DFT results

- Al<sub>2</sub>CuCo<sub>3</sub> (space group P4mm), (110) surface plane, 5.9 Å thick: DFT-PBEsol density of states within about 0.2 eV of the Fermi energy 1.057 states/eV per atom, spin polarisation of the electronic states near the Fermi level -56.31 %, maximum local spin moment 1.430 μB
- PtLaGe<sub>2</sub> (space group Cmcm), (001) surface plane, 6.6 Å thick: r2SCAN+SOC density of states within about 0.2 eV of the Fermi energy 0.700 states/eV per atom